DFT results

## Cd4SeS3 (Pm-3m)
PBE results
formation energy from the elements: -0.5 eV per atom

## Si3GeO8 (P2)
PBEsol results
formation energy from the elements: -2.5 eV per atom

## orthorhombic BaSrZrTiO6 (Pmmm, No. 47)
PBE results
remark: doubtful: it includes the strain energy of another functional's geometry
formation energy from the elements: -3.2 eV per atom

## Si3Ge2Sn (P3m1)
r2SCAN results
formation energy from the elements: 0.1 eV per atom

## monoclinic In3Al2P3As2 (Cm, No. 8)
r²SCAN+D3(BJ) results
remark: doubtful: it includes the strain energy of another functional's geometry
formation energy from the elements: -0.5 eV per atom

## monoclinic InGaSeTe (Cm, No. 8), freestanding sheet, 1L
PBE+D3(BJ) results
formation energy from the elements: -0.3 eV per atom

## monoclinic Cd3HgTe3S (Cm, No. 8)
PBEsol results
formation energy from the elements: -0.3 eV per atom

## rhombohedral NaBiSe2 (R3m, No. 160)
PBE results
remark: doubtful: it includes the strain energy of another functional's geometry
formation energy from the elements: -0.6 eV per atom

## tetragonal SrAg2AlSb (I4mm, No. 107)
PBE results
remark: doubtful: it includes the strain energy of another functional's geometry
formation energy from the elements: -0.4 eV per atom

## monoclinic NaLiTaNbO6 (C2, No. 5)
MACE-MPA-0 (machine-learned potential) results
formation energy from the elements: -2.7 eV per atom

## triclinic Al3InGa2As6 (P1, No. 1)
MACE-MPA-0 (machine-learned potential) results
formation energy from the elements: -0.4 eV per atom

## hexagonal molybdenum phosphide (P-6m2, No. 187)
rev-vdW-DF2 results
remark: doubtful: it includes the strain energy of another functional's geometry
formation energy from the elements: -0.7 eV per atom

## Ca4In4SbAs3 (R3m)
PET-OMAD-S (machine-learned potential) results
formation energy from the elements: -0.6 eV per atom

## chromium tribromide, freestanding sheet
PBEsol results
formation energy from the elements: -0.9 eV per atom

## hexagonal TiSiC2 (P63mc, No. 186)
LDA results
remark: doubtful: it includes the strain energy of another functional's geometry
formation energy from the elements: -0.1 eV per atom

## rhombohedral MgAu2PbSn2 (R3m, No. 160)
MACE-MPA-0 (machine-learned potential) results
formation energy from the elements: -0.3 eV per atom